Simulation summary

When cubic CsF<sub>6</sub>FrPb<sub>2</sub> (space group Fm-3m, no. 225) is calculated with DFT-r2SCAN (remark: doubtful: the cell and its end members may not have kept one structure), the ΔH<sub>mix</sub> relative to FrPbF<sub>3</sub> (Pm-3m) and CsPbF<sub>3</sub> (Pm-3m) is 0.159 meV/atom.